Computed values

Within DFT (r2SCAN), tetragonal Tl2AlF5 (thallium aluminum fluoride) (P4/mmm, tetragonal) is found to have a net moment of 0.00 μB/atom.
rhombohedral Ca6Cu2Sn2Se9 (calcium copper tin selenide) (R-3m, rhombohedral) was studied in DFT (r2SCAN), where its density equals 4.64 g/cm³, its energy above competing phases equals 54 meV/atom and its cohesive energy equals 4.15 eV/atom.
Within DFT (r2SCAN), orthorhombic CaMgZrO4 (calcium magnesium zirconium oxide) (Pmc21, orthorhombic) is found to have an energy of formation of -3.34 eV/atom.
Mg5CdBi4 (R3m) was studied in DFT (r2SCAN), where its energy of formation equals -0.24 eV/atom.
Within r²SCAN+U, rhombohedral yttrium chromite (R3c, rhombohedral) is found to have a largest atomic moment of 2.37 μB, a magnetisation of 0.00 T and a lead of parallel spins over the best other order of -31 meV per magnetic atom. In experiments on YCrO3 (orthorhombic perovskite, Pnma), the ordered moment is 3 μB (for Cr, neutron diffraction).
Within DFT (r2SCAN), rhombohedral TlCrO2 (thallium chromium oxide) (R-3m, rhombohedral) is found to have a density of 9.10 g/cm³, an energy above competing phases of 109 meV/atom, a cohesive energy of 4.47 eV/atom and a states at Fermi level of 0.32 per eV per atom.
Within DFT (r2SCAN), cubic silicon nitride (P-43m, cubic) is found to have a density of 3.38 g/cm³, an energy above competing phases of 257 meV/atom and a cohesive energy of 5.76 eV/atom. In the lab, Si3N4 (amorphous) shows a density of 3.1 g/cm³ (298 K). In the lab, Si3N4 (hexagonal) shows a cohesive energy of 5.93 eV per atom (atomization energy from thermochemical data at 298 K).
KNO3 (I4cm) was studied in DFT-PBE, where its theoretical band gap equals 3.42 eV.
Within DFT-PBEsol, monoclinic palladium pyrophosphate (C2/m, monoclinic) is found to have a net moment of 0.00 μB/atom.
Within DFT (r2SCAN), tetragonal thorium nitride iodide (P4/nmm, tetragonal) is found to have a density of 7.53 g/cm³, an energy above competing phases of -370 meV/atom and a cohesive energy of 6.03 eV/atom.
Within DFT-PBE, Li2Fe5F12 (C2/m) is found to have a net moment of 0.63 μB/atom.
rhombohedral intermetallic SrRhPdHg (R3m, rhombohedral) was studied in DFT (r2SCAN), where its bulk modulus equals 95 GPa.
orthorhombic aluminium tantalate (Pbcn, orthorhombic) was studied in DFT (r2SCAN), where its net moment equals 0.00 μB/atom.
monoclinic vanadyl difluoride (Cc, monoclinic) was studied in r²SCAN+U+rVV10, where its density equals 3.66 g/cm³ and its energy above competing phases equals 18 meV/atom. Measurements on VOF2 (phase not stated) find a density of 3.396 g/cm³ (293 K, pycnometry).
Within hybrid DFT (HSE06), monoclinic Cd2Mn3O8 (cadmium manganese oxide) (C2/m, monoclinic) is found to have a theoretical band gap of 3.15 eV.
triclinic Na2Mn2As2O7(AsO4) (P1, triclinic) was studied in r²SCAN+U, where its theoretical least direct gap equals 0.68 eV.